First-principles data

Task: estimate the RPBE on r2SCAN+rVV10 geometries result for one manganese atom on an unsupported 1H-WS2 monolayer with a pair of sulfur vacancies stacked directly above one another in the two faces (remark: the same calculation in r2SCAN+rVV10 missed its lab check).
Answer: adsorption energy at the most stable site, relative to the isolated atom (positive = bound) 2.28 eV, ΔETS for atom permeation, referenced to the gas-phase atom 1.63 eV, lowest-energy-site energy with respect to an adatom on the pristine monolayer -2.33 eV and energy relative to an adatom on the pristine sheet at the transition state for passing through 1.58 eV

Task: estimate the r²SCAN result for the W_Cu + B_i defect complex in Cu (copper) in Fm-3m, no. 225 (supercell of 108 sites, pair distance 2.28 Å, 3 shared host neighbours, B with 6 neighbouring Cu) (remark: not checked against measurements; the lone B has another site of nearly the same energy).
Answer: binding energy Eb (positive values indicate an attractive interaction) 0.515 eV

Task: estimate the RPBE on r2SCAN+rVV10 geometries result for single Rh atom on freestanding pristine monolayer InSe (remark: the same calculation in r2SCAN+rVV10 missed its lab check).
Answer: adsorption energy at the most stable site, relative to the isolated atom (positive = bound) 4.05 eV and ΔETS for atom permeation, referenced to the gas-phase atom -2.29 eV

Q: What does r2SCAN+rVV10 give for single cesium atom on free-standing graphene with a triple vacancy (remark: this method missed its lab check)?
A: The adsorption energy at the most stable site, relative to the isolated atom (positive = bound) is 3.03 eV, the ΔETS for atom permeation, referenced to the gas-phase atom is 2.90 eV, the energy of the Cs atom at its global minimum site, bulk Cs as reference is -2.25 eV, the ETS for penetration vs. bulk Cs is 3.68 eV, the lowest-energy-site energy with respect to an adatom on the pristine monolayer is -1.28 eV and the energy relative to an adatom on the pristine sheet at the transition state for passing through is 4.65 eV.

Q: What does r²SCAN give for the Ti_Al + N_i defect complex in Al (aluminum) in Fm-3m, no. 225 (supercell of 108 sites, pair distance 3.51 Å, 2 shared host neighbours, N with 4 neighbouring Al) (remark: not checked against measurements; the interaction reaches far, so further shells and periodic images may matter)?
A: The binding energy Eb (positive values indicate an attractive interaction) is -0.192 eV.

Q: What does r2SCAN+rVV10 give for one Re atom on a free-standing pristine HfSe2 monolayer with the octahedral 1T structure (remark: this method missed its lab check; may not be converged; a second code binds it more weakly)?
A: The adsorption energy at the most stable site, relative to the isolated atom (positive = bound) is 3.65 eV and the ΔETS for atom permeation, referenced to the gas-phase atom is -2.34 eV.

Q: What does HSE06+rVV10 on r2SCAN+rVV10 geometries give for single Mn atom on suspended pristine graphene, 6% biaxial tension applied (remark: the same calculation in r2SCAN+rVV10 missed its lab check)?
A: The adsorption energy at the most stable site, relative to the isolated atom (positive = bound) is 0.54 eV and the ΔETS for atom permeation, referenced to the gas-phase atom is 2.90 eV.

Task: estimate the r2SCAN+rVV10 on rev-vdW-DF2 geometries result for single Au atom on freestanding 1H-NbS2 monolayer with one S vacancy in the top S layer (remark: this method missed its lab check; noisy, as this method makes the sheet falsely magnetic).
Answer: adsorption energy at the most stable site, relative to the isolated atom (positive = bound) 3.86 eV, ΔETS for atom permeation, referenced to the gas-phase atom -0.40 eV, lowest-energy-site energy with respect to an adatom on the pristine monolayer -1.98 eV and energy relative to an adatom on the pristine sheet at the transition state for passing through 1.47 eV

Task: estimate the RPBE on r2SCAN+rVV10 geometries result for lone cobalt atom on a free-standing one-layer 1H-WS2 membrane with a small pore of two neighbouring missing S columns (remark: the same calculation in r2SCAN+rVV10 missed its lab check).
Answer: adsorption energy at the most stable site, relative to the isolated atom (positive = bound) 3.02 eV, ΔETS for atom permeation, referenced to the gas-phase atom -1.16 eV, lowest-energy-site energy with respect to an adatom on the pristine monolayer -1.31 eV and energy relative to an adatom on the pristine sheet at the transition state for passing through 0.55 eV

Q: What does rev-vdW-DF2 on r2SCAN+rVV10 geometries give for one Pb atom on a free-standing pristine ZrS2 monolayer with the octahedral 1T structure (remark: the same calculation in r2SCAN+rVV10 missed its lab check; may not be converged)?
A: The adsorption energy at the most stable site, relative to the isolated atom (positive = bound) is 2.59 eV and the ΔETS for atom permeation, referenced to the gas-phase atom is 1.73 eV.

Q: What does PBEsol on rescaled r2SCAN geometries give for the Ti_Al + O_i defect complex in CuAl2 (copper dialuminide) in I4/mcm, no. 140 (θ phase structure, 96-site supercell, 2.05 Å apart, sharing no host neighbours, O beside 3 Al) (remark: not checked against measurements; the interaction reaches far, so further shells and periodic images may matter; may not be converged with the k-mesh)?
A: The binding energy Eb (positive values indicate an attractive interaction) is 0.030 eV.

Q: What does HSE06+rVV10 on r2SCAN+rVV10 geometries give for single Ca atom on bicrystalline freestanding monolayer h-BN, 21.8° tilt boundary, 5-7 ring structure with B-B bonds (remark: the same calculation in r2SCAN+rVV10 missed its lab check)?
A: The adsorption energy at the most stable site, relative to the isolated atom (positive = bound) is 0.46 eV, the ΔETS for atom permeation, referenced to the gas-phase atom is 4.96 eV, the lowest-energy-site energy with respect to an adatom on the pristine monolayer is -0.24 eV and the energy relative to an adatom on the pristine sheet at the transition state for passing through is 5.18 eV.

Q: What does r2SCAN+rVV10 give for single Na adatom on freestanding single-layer h-BN with an B-centred tetravacancy (central B and its three neighbours removed) (remark: this method missed its lab check)?
A: The adsorption energy at the most stable site, relative to the isolated atom (positive = bound) is 0.72 eV, the ΔETS for atom permeation, referenced to the gas-phase atom is -0.24 eV, the energy of the Na atom at its global minimum site, bulk Na as reference is 0.41 eV, the ETS for penetration vs. bulk Na is 0.89 eV, the lowest-energy-site energy with respect to an adatom on the pristine monolayer is -0.59 eV and the energy relative to an adatom on the pristine sheet at the transition state for passing through is -0.10 eV.

Q: What does r²SCAN give for the O–O complex, with each O sitting off-centre in its own Ir vacancy, in Ir (iridium) in Fm-3m, no. 225 (108-site supercell, 3.05 Å apart, on lattice sites 3.85 Å apart, sharing no host neighbours, each O beside 3 Ir) (remark: this method missed its lab check on indium's pairs in Cu and Ag; may include binding to the vacancy beside O; the interaction reaches far, so further shells and periodic images may matter)?
A: The binding energy Eb (positive values indicate an attractive interaction) is 0.325 eV.

Task: estimate the rev-vdW-DF2 on r2SCAN+rVV10 geometries result for isolated Fe atom on suspended pristine bilayer SiO2 (hexagonal) (remark: the same calculation in r2SCAN+rVV10 missed its lab check).
Answer: adsorption energy at the most stable site, relative to the isolated atom (positive = bound) 0.13 eV and ΔETS for atom permeation, referenced to the gas-phase atom 0.33 eV

Q: What does rev-vdW-DF2 on r2SCAN+rVV10 geometries give for isolated W atom on substrate-free 1T-SnS2 single layer with a cross-layer S vacancy pair on nearest-neighbour top and bottom sites (remark: the same calculation in r2SCAN+rVV10 missed its lab check; a lower state that displaces an atom of the sheet isn't counted)?
A: The adsorption energy at the most stable site, relative to the isolated atom (positive = bound) is 7.15 eV and the lowest-energy-site energy with respect to an adatom on the pristine monolayer is -0.74 eV.